Simulation summary

Task: estimate the RPBE result for an adsorbed Mo monomer on compressively strained Cu(100) (1.5%, biaxial) (remark: not checked against measurements).
Answer: hopping diffusion barrier E_hop along the lowest-barrier direction 0.419 eV

Task: estimate the r2SCAN+rVV10 result for a single Mo adatom on Ru(0001) with In in a quarter of its top layer (remark: not checked against measurements; the slab's magnetism may be an artefact; the added element's arrangement is assumed).
Answer: hopping diffusion barrier E_hop along the lowest-barrier direction 1.944 eV and barrier for replacement of a surface-layer atom by the adatom (exchange process) 2.276 eV